DFT results

crystal & space group & case & experiment & theory & remark & γ$_{surf}$ [J m-2] \\
\hline
Mo$_{3}$O$_{10}$Sr$_{4}$ & I4/mmm & (001) surface & - & r²SCAN & - & 0.85 \\
rhombohedral Al$_{4}$C$_{3}$ & - & (0001) surface & - & r2SCAN+rVV10 & - & 1.40 \\
As$_{3}$Ba & C2/m & (001) surface & - & r2SCAN+rVV10 & - & 0.50 \\
CuNTi$_{2}$ & P6$_{3}$/mmc & (10-11) surface & - & r²SCAN & - & 1.89 \\
stannite Cu$_{2}$GeSe$_{4}$Zn & - & (112) surface & - & r²SCAN & - & 0.47 \\
Ni$_{8}$Si & I4/mmm & (110) surface & - & r²SCAN & - & 2.43 \\
KNa2BN2 & I4/mmm & (110) surface & - & r2SCAN+rVV10 & - & 0.81 \\
BaN$_{2}$Si & Cmce & (010) surface & - & r²SCAN & - & 0.52 \\
cubic CaO$_{6}$Ta$_{2}$ & - & (201) surface & - & r²SCAN & - & 1.39 \\
Br$_{6}$Cu$_{2}$Mo & R-3 & (0001) surface & - & r2SCAN+rVV10 & - & 0.15 \\
Ni4SnGe3 & P21/m & (10-2) surface, no spin & - & r²SCAN & - & 1.39 \\
InNbO$_{3}$ & P1 & (111) surface & - & r²SCAN & - & 0.64 \\
CsO$_{8}$P$_{2}$Ta & C2/m & (001) surface & - & r²SCAN & may be polar & 1.10 \\
Ga$_{2}$HgTe$_{4}$ & I-42m & (102) surface & - & r2SCAN+rVV10 & - & 0.43 \\
ScZn8Si7Sb16 & I-4 & (001) surface & - & r²SCAN & - & 0.57 \\
LaB6 & Pm-3m & (110) surface & - & r²SCAN & - & 1.97 \\
S$_{4}$SnSr$_{2}$ & Ama2 & (100) surface & - & r²SCAN & - & 0.46 \\
SbSc$_{3}$Te$_{2}$ & Immm & (010) surface & - & r2SCAN+rVV10 & - & 0.59 \\
C$_{4}$O$_{2}$Zr$_{9}$ & C2/m & (10-3) surface & - & r²SCAN & - & 1.72 \\
FeGdNi$_{4}$ & Cmmm & (110) surface & - & r²SCAN & - & 1.98 \\
hcp Cd & P63/mmc & (0001) surface & Cd (phase not stated): mean surface energy = 0.67 J/m² (573 K) & r2SCAN+rVV10 & - & 0.50 \\
BaSr7Cr8O32 & P1 & (111) surface, no spin & - & r²SCAN & - & 0.36 \\
MnIr3Al4 & Pmmm & (010) surface & - & r²SCAN & - & 1.68 \\
Sc4Ni3Ir & Pmmm & (112) surface, no spin & - & r²SCAN & - & 1.54 \\
Al$_{4}$CN$_{3}$Ti$_{8}$ & P-3m1 & (01-12) surface & - & r²SCAN & - & 2.12 \\
BTa$_{4}$Zn & P4/nbm & (101) surface & - & r²SCAN & - & 2.96 \\
Ba$_{2}$HfS$_{4}$ & I4/mmm & (100) surface & - & r2SCAN+rVV10 & - & 0.67 \\
MnIrO4 & I41md & (301) surface & - & r²SCAN & may be polar & 1.74 \\
AlAuNi$_{2}$ & P4/mmm & (111) surface, spin polarization neglected & - & r²SCAN & - & 1.72 \\
Zr4Ti3 & P63/m & (12-31) surface & - & r²SCAN & - & 1.85 \\
Ag$_{5}$Pd$_{3}$ & Cmmm & (110) surface & - & r²SCAN & - & 1.31 \\
Hf$_{5}$NSi$_{3}$ & P6$_{3}$/mcm & (0001) surface & - & GGA-PBEsol & - & 2.34 \\